isolated W adatom on W(110) with 0.25 ML of Ru substituted into the surface layer
functional: RPBE
remark: the same calculation in r2SCAN+rVV10 missed its lab check on metal adatoms; the added element's arrangement is assumed
adsorption energy referenced to the isolated gas-phase atom (negative if bound): -6.356 eV

Cu adatom on Cu(1 ML)/Ru(0001), pseudomorphic
functional: PBEsol
remark: the same calculation in r2SCAN+rVV10 missed its lab check on metal adatoms; the added element's arrangement is assumed
adsorption energy referenced to the isolated gas-phase atom (negative if bound): -3.189 eV

single Mo adatom on one layer of pseudomorphic Zn on Cu(111)
functional: RPBE
remark: the same calculation in r2SCAN+rVV10 missed its lab check on metal adatoms; functionals disagree on its spin; the added element's arrangement is assumed
adsorption energy referenced to the isolated gas-phase atom (negative if bound): -2.299 eV

single ruthenium adatom on Mo(110) whose surface layer is a quarter Pt
functional: r2SCAN+rVV10
remark: this method missed its lab check on metal adatoms; the added element's arrangement is assumed
adsorption energy referenced to the isolated gas-phase atom (negative if bound): -6.019 eV

a single Rh adatom on Rh(111) with In in a quarter of its top layer
functional: RPBE
remark: the same calculation in r2SCAN+rVV10 missed its lab check on metal adatoms; the added element's arrangement is assumed
adsorption energy referenced to the isolated gas-phase atom (negative if bound): -3.701 eV

Cl monomer on Ir(111)
functional: RPBE
remark: not checked against measurements
adsorption energy referenced to the isolated gas-phase atom (negative if bound): -2.505 eV

a single Mo adatom on Ta(110) with Al in a quarter of its top layer
functional: PBEsol
remark: the same calculation in r2SCAN+rVV10 missed its lab check on metal adatoms; the added element's arrangement is assumed
adsorption energy referenced to the isolated gas-phase atom (negative if bound): -5.826 eV

Au/β-Mo2N(001) (single adatom, clean surface)
functional: r2SCAN+rVV10
remark: this method missed its lab check on metal adatoms; the slab's magnetism may be an artefact
adsorption energy referenced to the isolated gas-phase atom (negative if bound): -3.983 eV

single Mo adatom on diamond(111), with one H on each top C atom
functional: rev-vdW-DF2
remark: the same calculation in r2SCAN+rVV10 missed its lab check on metal adatoms; the adatom is metastable, as it's lower once it enters or rearranges the surface; it has partly or wholly broken a bond of the surface
adsorption energy referenced to the isolated gas-phase atom (negative if bound): -0.618 eV

single W adatom on monolayer MoTe2
functional: HSE06+D3(BJ)//r2SCAN+rVV10
remark: the same calculation in r2SCAN+rVV10 missed its lab check on metal adatoms; the adatom is metastable, as it's lower once it enters or rearranges the surface
adsorption energy referenced to the isolated gas-phase atom (negative if bound): -1.903 eV

a single Au adatom on bare NiSi(010), in the setting Pnma, whose b is the shortest axis
functional: rev-vdW-DF2
remark: the same calculation in r2SCAN+rVV10 missed its lab check on metal adatoms; the thin slab distorts; the surface is metastable, as it has a lower form
adsorption energy referenced to the isolated gas-phase atom (negative if bound): -3.723 eV

a single Ni adatom on TiN(111), with a full layer of NH in the places of the next N
functional: rev-vdW-DF2
remark: the same calculation in r2SCAN+rVV10 missed its lab check on metal adatoms; the program warned about an electronic state; an idealized termination
adsorption energy referenced to the isolated gas-phase atom (negative if bound): -3.298 eV

lone Ir adatom on the bare (001) facet of tetragonal W2N (isotypic with β-Mo2N)
functional: r2SCAN+rVV10
remark: this method missed its lab check on metal adatoms; the adatom is metastable, as it's lower once it enters or rearranges the surface; the slab's magnetism may be an artefact; the surface is metastable, as it has a lower form
adsorption energy referenced to the isolated gas-phase atom (negative if bound): -7.005 eV

single Nb adatom on monolayer MoS2
functional: HSE06+D3(BJ)//r2SCAN+rVV10
remark: the same calculation in r2SCAN+rVV10 missed its lab check on metal adatoms
adsorption energy referenced to the isolated gas-phase atom (negative if bound): -2.857 eV

Co monomer on Al(111)
functional: RPBE
remark: the same calculation in r2SCAN+rVV10 missed its lab check on metal adatoms; functionals disagree on its spin
adsorption energy referenced to the isolated gas-phase atom (negative if bound): -3.125 eV

isolated Co adatom on Co(0001) with 0.25 ML N
functional: RPBE
remark: the same calculation in r2SCAN+rVV10 missed its lab check on metal adatoms; the added element's arrangement is assumed
adsorption energy referenced to the isolated gas-phase atom (negative if bound): -3.266 eV

Al monomer on Au(111)
functional: r2SCAN+rVV10
remark: this method missed its lab check on metal adatoms
adsorption energy referenced to the isolated gas-phase atom (negative if bound): -3.529 eV

Mn monomer on bare GaN(10-10)
functional: rev-vdW-DF2
remark: the same calculation in r2SCAN+rVV10 missed its lab check on metal adatoms
adsorption energy referenced to the isolated gas-phase atom (negative if bound): -2.327 eV

single Co adatom on Si(100)-(2×1):Cl (1 Cl per Si dimer atom)
functional: rev-vdW-DF2
remark: the same calculation in r2SCAN+rVV10 missed its lab check on metal adatoms; it lies within the top layers, so is no ordinary adatom; functionals disagree on its spin
adsorption energy referenced to the isolated gas-phase atom (negative if bound): -4.038 eV